DFT results

OsAl (Pm-3m, no. 221), interstitial H atom (H_i), H absorbed from H2 gas into its preferred site, coordinated to 2 Os and 2 Al by r2SCAN+rVV10 on rescaled r2SCAN geometries (remark: not checked against measurements) -> solution energy (without zero-point energy) 0.55 eV, solution energy (with zero-point energy from r2SCAN) 0.66 eV
TiSi2 (Fddd, no. 70), one He atom captured by the Ti monovacancy, He neighbors: 10 Si + 4 Ti, incl. vacancy formation energy, μ(He) from He(g), μ(Ti) from elemental Ti by PBEsol on rescaled r2SCAN geometries (remark: not checked against measurements) -> solution energy (without zero-point energy) 5.24 eV, solution energy (with zero-point energy from r2SCAN) 5.34 eV
interstitial Cu in amorphous ZrO2, charge state +2, EF at midgap, averaged over the lowest-energy site of each cell by PBEsol on r2SCAN geometries (remark: not checked against measurements; a learned potential made the glass) -> solution energy (against bulk Cu) 0.96 eV, solution energy (against a free Cu atom) -3.11 eV
Ti3SiC2 (P63/mmc), Ru on C's site by optB86b-vdW on r2SCAN geometries (remark: not checked against measurements) -> solution energy (against bulk Ru and diamond) 5.65 eV
amorphous phosphosilicate with a 1:8 phosphorus-to-silicon atom ratio (represented by Si32P4O74), one He atom, most stable site in a single supercell, center 3.26 Å from the nearest unperturbed host atom, shortest guest–host distance d(He–O) = 3.26 Å by rev-vdW-DF2 on r2SCAN+rVV10 geometries (remark: not checked against measurements; the glass is a bond-switching model) -> solution energy (from the free gas, negative if bound) -0.07 eV
interstitial Na in amorphous Ta2N, inserted into the largest voids, then relaxed, average over sites by PBEsol on r2SCAN geometries (remark: not checked against measurements; a learned potential made the glass; the glass settled further at some sites) -> solution energy (against bulk Na) 1.62 eV
amorphous phase of Ga2O3, one H2 molecule, most stable site in a single supercell, center 2.44 Å from the nearest unperturbed host atom, shortest guest–host distance d(H–O) = 2.29 Å by rev-vdW-DF2 on r2SCAN+rVV10 geometries (remark: not checked against measurements; a learned potential made the glass; for the intact gas, which may also react with the glass) -> solution energy (from the free gas, negative if bound) 0.13 eV
CuAl2 (I4/mcm, no. 140), interstitial C atom (C_i), C at the most stable site, with 4 Al neighbors, diamond reference by PBEsol on rescaled r2SCAN geometries (remark: not checked against measurements) -> solution energy (without zero-point energy) 1.37 eV
interstitial Mo in amorphous Ni50Ta50, inserted into the largest voids, then relaxed, average over sites by PBEsol on r2SCAN geometries (remark: not checked against measurements; a learned potential made the glass) -> solution energy (against bulk Mo) 0.82 eV, solution energy at the easiest hop's saddle (against bulk Mo) 2.24 eV
Mo2N (I4_1/amd, no. 141), Mn atom occupying a N lattice site (Mn_N), Δμi ≤ 0 and vacancy E_f ≥ 0 as the only bounds on the rich limits, no limits from other compounds by PBEsol on r2SCAN geometries (remark: not checked against measurements; the host's order may not be its lowest; the perfect host can distort, which makes this less sure) -> solution energy (Mo-rich, Mn from bulk Mn) 4.10 eV, solution energy (N-rich, Mn from bulk Mn) 4.70 eV
borophosphosilicate glass with three B and two P to 14 Si (modelled as Si28B6P4O75), one CO molecule, at one cell's lowest site, centred 2.84 Å from the nearest atom of the undisturbed glass, closest contact O to O 2.89 Å by PBE0-D3(BJ) on r2SCAN+rVV10 geometries (remark: not checked against measurements; the glass is a bond-switching model) -> solution energy (from the free gas, negative if bound) -0.25 eV
Al (Fm-3m, no. 225), interstitial B atom (B_i), lowest-energy site, B coordinated by 6 Al, relative to α-rhombohedral B by PBEsol on rescaled r2SCAN geometries (remark: the same calculation in r2SCAN missed its lab check on heats of solution) -> solution energy (without zero-point energy) 1.51 eV
ZrN (Fm-3m, no. 225), interstitial Li atom (Li_i) by DFT (r2SCAN) (remark: not checked against measurements) -> solution energy (against bulk Li) 4.10 eV
Ta2N (P-31m, no. 162), interstitial Cl atom (Cl_i), minimum-energy configuration, Cl_N plus kicked-out N, Cl coordination 6 Ta + 1 N, off-lattice host N, μ_Cl from HCl (reactant) and H2 (product) by DFT (r2SCAN) (remark: not checked against measurements; the lowest interstitial has a host atom off its site, which may take a high barrier to reach) -> solution energy (without zero-point energy) 6.31 eV, solution energy (with zero-point energy) 6.32 eV
an extra Ru atom in amorphous TiN, relaxed from the largest voids, mean over sites by PBEsol on r2SCAN geometries (remark: not checked against measurements; a learned potential made the glass; the glass settled further at some sites) -> solution energy (against bulk Ru) 0.75 eV
Zr (P6_3/mmc, no. 194), substitutional Ni atom (Ni_Zr) by RPBE on r2SCAN geometries (remark: not checked against measurements) -> solution energy (against bulk Ni) 0.47 eV
amorphous Si44O66 (SiOₓ, x = 1.5), one H2O molecule, most stable site in a single supercell, center 2.61 Å from the nearest unperturbed host atom, shortest guest–host distance d(H–O) = 1.98 Å by r2SCAN+rVV10 (remark: not checked against measurements; the glass is a bond-switching model) -> solution energy (from the free gas, negative if bound) -0.65 eV, zero-point correction to the solution energy 0.10 eV
amorphous phase of Si2N2O, one He atom, most stable site in a single supercell, center 2.75 Å from the nearest unperturbed host atom, shortest guest–host distance d(He–O) = 2.76 Å by PBE0-D3(BJ) on r2SCAN+rVV10 geometries (remark: not checked against measurements; a learned potential made the glass) -> solution energy (from the free gas, negative if bound) -0.02 eV
Ti2N (P4_2/mnm, no. 136), Pt atom occupying a N lattice site (Pt_N), Δμi ≤ 0 and vacancy E_f ≥ 0 as the only bounds on the rich limits, no limits from other compounds by PBEsol on r2SCAN geometries (remark: not checked against measurements) -> solution energy (Ti-rich, Pt from bulk Pt) 2.49 eV, solution energy (N-rich, Pt from bulk Pt) 6.91 eV
interstitial Pb in amorphous Al2O3, charge state 0, averaged over the lowest-energy site in each cell by DD-PBE0 on r2SCAN geometries (remark: not checked against measurements; a learned potential made the glass; charge or spin leaves the guest in some cells) -> solution energy (against a free Pb atom) 0.67 eV
amorphous SiO2 with one OH group to six Si, containing one interstitial Cu atom, charge state 0, averaged over the lowest-energy site in each cell by r2SCAN+rVV10 on r2SCAN geometries (remark: not checked against measurements; the glass is a bond-switching model) -> solution energy (against bulk Cu) 2.64 eV, solution energy (against a free Cu atom) -1.49 eV
an extra Sr atom in amorphous SiO2, charge +2, Fermi level at mid-gap, mean over cells' lowest sites by HSE06 on r2SCAN geometries (remark: not checked against measurements; a learned potential made the glass) -> solution energy (against a free Sr atom) -4.37 eV
one additional Na atom in a low-density amorphous SiO2 network, charge state +1, EF at midgap, averaged over the lowest-energy site of each cell by PBEsol on r2SCAN geometries (remark: not checked against measurements; the glass is a bond-switching model) -> solution energy (against bulk Na) -1.53 eV, solution energy (against a free Na atom) -2.68 eV
TiN (Fm-3m), F trapped at a vacancy of Ti, F next to 3 Ti and 4 N, including the vacancy's formation, F taken from HF with release of H2, removed Ti referred to the pure element by r2SCAN+rVV10 on rescaled r2SCAN geometries (remark: not checked against measurements) -> solution energy (without zero-point energy) 6.35 eV, solution energy (with zero-point energy from r2SCAN) 6.31 eV
RuAl (Pm-3m), Cu on Ru's site by PBEsol on r2SCAN geometries (remark: not checked against measurements) -> solution energy (against bulk Cu and bulk Ru) 0.23 eV
low-density non-crystalline SiO2, one Ne atom, most stable site in a single supercell, center 3.08 Å from the nearest unperturbed host atom, shortest guest–host distance d(Ne–O) = 3.08 Å by PBE0-D3(BJ) on r2SCAN+rVV10 geometries (remark: not checked against measurements; the glass is a bond-switching model) -> solution energy (from the free gas, negative if bound) -0.08 eV
an extra Ag atom in amorphous Ta50N32O18, relaxed from the largest voids, mean over sites by RPBE on r2SCAN geometries (remark: not checked against measurements; a learned potential made the glass; the glass settled further at some sites) -> solution energy (against bulk Ag) 2.22 eV
interstitial Ga in amorphous SiO2, charge state +1, EF at midgap, averaged over the lowest-energy site of each cell by HSE06 on r2SCAN geometries (remark: not checked against measurements; a learned potential made the glass) -> solution energy (against a free Ga atom) -1.94 eV
RuSi (Pm-3m, no. 221), one S atom captured by the Ru monovacancy, 6 Si and 2 Ru around the S atom, energy to form the vacancy counted, S2 gas as the S source, removed Ru placed in a pure Ru reservoir by RPBE on rescaled r2SCAN geometries (remark: not checked against measurements) -> solution energy (without zero-point energy) 4.22 eV, solution energy (with zero-point energy from r2SCAN) 4.25 eV
amorphous phase of GeS2, one H2 molecule, most stable site in a single supercell, center 3.38 Å from the nearest unperturbed host atom, shortest guest–host distance d(H–S) = 3.24 Å by r2SCAN on r2SCAN+rVV10 geometries (remark: not checked against measurements; a learned potential made the glass) -> solution energy (from the free gas, negative if bound) -0.04 eV
interstitial Cu in amorphous TiO2, charge state +2, EF at midgap, averaged over the lowest-energy site of each cell by DD-PBE0 on r2SCAN geometries (remark: not checked against measurements; a learned potential made the glass) -> solution energy (against a free Cu atom) -4.06 eV
W (Im-3m, no. 229), O–vacancy complex, O neighboring 5 W, incl. vacancy formation, μ_O from O2(g) by DFT (r2SCAN) (remark: not checked against measurements) -> solution energy (without zero-point energy) 1.13 eV, solution energy (with zero-point energy) 1.15 eV